Computed values

DFT (r2SCAN) predicts that BaZrN₂ [P4/nmm, No. 129] has an a-axis thermal pressure coefficient at room temperature of 2.6 MPa/K, a compressive thermal stress along b per unit temperature rise in a fixed cell at room temperature of 2.6 MPa/K and a compressive thermal stress along c per unit temperature rise in a fixed cell at room temperature of 2.3 MPa/K.

DFT (r2SCAN) predicts that MgCd₂S₃ [Imm2, No. 44] (temp. 300 K) has a median mean free path of heat-carrying phonons of 150 nm, a median group velocity vg of the heat carriers of 2.3 km/s and a τ_median of heat-conducting phonons of 64 ps.

DFT (r2SCAN) predicts that Ca₃Ta₂O₈ [C2/c, No. 15] has a Ca-projected ⟨ωph⟩ of 229 cm-1, a Ta-projected ⟨ωph⟩ of 179 cm-1 and an O-projected ⟨ωph⟩ of 436 cm-1.

r2SCAN + SOC predicts that conduction electrons in Ga₇AlSb₈ [F4̄3m, No. 216] (remark: The undoped crystal's own electrons and holes change the coefficient by 10 μV/K or more up to 10¹⁸ per cm³ at 600 K and up to 10¹⁹ at 900 K, and the second set's often at heavier doping and lower temperature too. Those values hang on the gap, and on giving electrons and holes the same relaxation time. r2SCAN usually makes a gap too narrow. HSE06 gives these bands a gap of 0.76 eV) has a Seebeck coefficient at 600 K and a carrier concentration of 1e+18 cm⁻³ of -376 uV/K, a Seebeck coefficient at 600 K and a carrier concentration of 1e+19 cm⁻³ of -257 uV/K and a Seebeck coefficient at 600 K and a carrier concentration of 1e+20 cm⁻³ of -128 uV/K.

DFT (r2SCAN) predicts that NaLa₂RuO₆ [P2₁/c, No. 14] (temp. 600 K) has a lattice contribution to the thermal conductivity parallel to a of 1.7 W/m·K, a lattice thermal conductivity along the b axis of 1.6 W/m·K and a κph ∥ c of 1.6 W/m·K.

r2SCAN and HSE06 gives CaLa₂Cu₂O₆ [I4/mmm, No. 139] an electronic contribution to the dielectric constant of 4.83, a lattice contribution to the static dielectric constant of 32.8, a refraction index of 2.20, an optical anisotropy Δn of 0.130, a below-gap reflectance of 0.140 and an electronic polarizability of 18.8 Å³ per formula unit.

HSE06 + SOC predicts that free holes in Cu₂ZnGeTe₂S₂ [C2, No. 5] has a maximum S²σ/τ at room temperature for abs(S) ≥ 100 μV/K of 8.4 ×10¹⁰ W/(m K² s).

r2SCAN+U+rVV10 gives CsNiI3 [P63/mmc] an rms vibrational amplitude of cesium along a single axis at T = 298 K of 0.187 Å, an rms vibrational amplitude of nickel along a single axis at T = 298 K of 0.138 Å and an rms vibrational amplitude of iodine along a single axis at T = 298 K of 0.149 Å.